DFT results

* cubic intermetallic Ru3Ga (Pm-3m), in the Fe3Ga lattice: AM05+SOC mean density of states in a window of roughly ±0.2 eV centred on E_F 1.203 states/eV per atom
* rhombohedral intermetallic La4RhAg2In (R-3m), biaxially strained by +2% in the (0001) plane: DFT (PBEsol) mean density of states in a window of roughly ±0.2 eV centred on E_F 0.819 states/eV per atom, energy relative to the unstrained structure 6.641 meV per atom, average in-plane stress (σ_xx + σ_yy)/2 (tensile > 0) 1.973 GPa
* orthorhombic iron gallium nitride (Fe3GaN) (Cmcm), biaxially strained by +1.5% in the (001) plane: BLYP mean density of states in a window of roughly ±0.2 eV centred on E_F 0.855 states/eV per atom, spin polarization ratio near the Fermi energy -46.95 %, largest single-site spin moment (m_max) 1.975 μ_B
* Zr6IrSb2 (P-62m), +2.4% biaxial strain in the (0001) plane, other dimensions held: DFT (PBEsol) mean density of states in a window of roughly ±0.2 eV centred on E_F 0.719 states/eV per atom, energy relative to the unstrained structure 22.32 meV per atom, average in-plane stress (σ_xx + σ_yy)/2 (tensile > 0) 6.715 GPa
* TaNi4Al5 (P4/mmm): DFT (r2SCAN) mean density of states in a window of roughly ±0.2 eV centred on E_F 0.378 states/eV per atom
* tetragonal CuCa3N2O (P4/mmm), +2% uniaxial deformation along [001]: v2-sregTM mean density of states in a window of roughly ±0.2 eV centred on E_F 0.550 states/eV per atom
* trigonal tungsten silicide (W2Si) (P-31m), biaxially strained by +1% in the (0001) plane: DFT (PBEsol) mean density of states in a window of roughly ±0.2 eV centred on E_F 0.414 states/eV per atom, energy relative to the unstrained structure 1.360 meV per atom, average in-plane stress (σ_xx + σ_yy)/2 (tensile > 0) 1.052 GPa
* trigonal intermetallic Nb2Ti3V4 (P-3m1), biaxially strained by +2% in the (0001) plane: MS-B86bl mean density of states in a window of roughly ±0.2 eV centred on E_F 1.114 states/eV per atom
* ZnTi2N MAX phase: DFT (PBEsol) mean density of states in a window of roughly ±0.2 eV centred on E_F 0.532 states/eV per atom, Voigt–Reuss–Hill shear modulus 98.70 GPa, Hill-averaged Young's modulus 243.2 GPa, C11 301.7 GPa, C12 73.44 GPa, C13 87.27 GPa
* TiAg3 (I4/mmm): hybrid DFT (HSE06) mean density of states in a window of roughly ±0.2 eV centred on E_F 0.399 states/eV per atom, spin polarization ratio near the Fermi energy 22.51 %, largest single-site spin moment (m_max) 1.162 μ_B
* tetragonal intermetallic CuAl8 (I4/mmm), biaxially strained by -1% in the (001) plane: hybrid DFT (HSE06) mean density of states in a window of roughly ±0.2 eV centred on E_F 0.282 states/eV per atom, energy relative to the unstrained structure 2.199 meV per atom, average in-plane stress (σ_xx + σ_yy)/2 (tensile > 0) -2.090 GPa
* tetragonal intermetallic Pd2CuAl (P4/mmm), in the Pd2CuIn lattice: DFT-LDA mean density of states in a window of roughly ±0.2 eV centred on E_F 0.203 states/eV per atom, ⟨v_F⟩ 5.717 10⁵ m/s
* ScIrCoGe (F-43m), at 20 GPa: DFT (PBEsol) mean density of states in a window of roughly ±0.2 eV centred on E_F 0.366 states/eV per atom, ⟨v_F⟩ 3.879 10⁵ m/s, spin polarization ratio near the Fermi energy 61.19 %, largest single-site spin moment (m_max) 0.886 μ_B
* CeCu2Sn2 (I4/mmm): DFT (PBEsol) (remark: doubtful) mean density of states in a window of roughly ±0.2 eV centred on E_F 2.156 states/eV per atom
* tetragonal barium cobalt gold nitride (Ba2CoAuN) (P4/mmm): DFT-LDA mean density of states in a window of roughly ±0.2 eV centred on E_F 0.476 states/eV per atom
* B2 AlCo: DFT (PBEsol) mean density of states in a window of roughly ±0.2 eV centred on E_F 0.490 states/eV per atom, ⟨v_F⟩ 3.107 10⁵ m/s, energy relative to the P213 phase -182.8 meV per atom
* Ag8Cd (I4/mmm): DFT (PBEsol) mean density of states in a window of roughly ±0.2 eV centred on E_F 0.286 states/eV per atom
* tetragonal Mn4Se2STe (I-42m), in the Zn4Se2STe lattice: DFT (PBEsol) mean density of states in a window of roughly ±0.2 eV centred on E_F 0.749 states/eV per atom, spin polarization ratio near the Fermi energy -24.65 %, largest single-site spin moment (m_max) 4.023 μ_B
* 1T-NbS2 (P-3m1): r²SCAN+rVV10 mean density of states in a window of roughly ±0.2 eV centred on E_F 0.596 states/eV per atom, ⟨v_F⟩ 4.550 10⁵ m/s
* tetragonal copper iron sulfide (CuFeS2) (I-4): optB88-vdW mean density of states in a window of roughly ±0.2 eV centred on E_F 0.280 states/eV per atom, largest single-site spin moment (m_max) 2.768 μ_B [experiment: CuFeS2 (I-42d): ordered moment 3.85 μB (for Fe)]
* tetragonal intermetallic Sr4Zn (I4/mmm), biaxially strained by +2.4% in the (100) plane: DFT (PBEsol) mean density of states in a window of roughly ±0.2 eV centred on E_F 0.999 states/eV per atom, energy relative to the unstrained structure 6.535 meV per atom, average in-plane stress (σ_xx + σ_yy)/2 (tensile > 0) 0.979 GPa
* hexagonal cobalt germanide (CoGe) (P63/mmc), initial structure: wurtzite: DFT (r2SCAN) mean density of states in a window of roughly ±0.2 eV centred on E_F 0.911 states/eV per atom, ⟨v_F⟩ 3.338 10⁵ m/s, energy relative to the C2/m phase 481.1 meV per atom
* orthorhombic CuBaSO (Pmmm), -0.75% uniaxial deformation along [001]: AM05 mean density of states in a window of roughly ±0.2 eV centred on E_F 0.423 states/eV per atom, ⟨v_F⟩ 4.297 10⁵ m/s
* tetragonal europium gold zinc germanide (EuAuZn2Ge) (I4mm): hybrid DFT (HSE06) (remark: doubtful) mean density of states in a window of roughly ±0.2 eV centred on E_F 0.275 states/eV per atom